Simulation summary

r2SCAN shifted to the HSE06 gap gives Cs3Pt2O4 (space group Cmcm, no. 63) a long-wavelength limit of the optical refractive index n_∞ of 2.60, a high-frequency dielectric constant ε_∞ of 6.77, a refractive index n (λ = 589 nm) of 1.44, a long-wavelength birefringence of 1.401, a Δn at 589 nm of 2.164 and a photon energy hν at the 1 per micron onset of direct absorption of 1.12 eV.